We ran r²SCAN on the strontium rhodium nickel antimonide SrRhNiSb₂ (P4/nmm) and found that its lattice constant a is 4.523 Å, its lattice constant c is 10.36 Å, its density is 7.722 g/cm³, its mean distance to the nearest neighbour is 2.748 Å and its shortest distance between two atoms is 2.548 Å.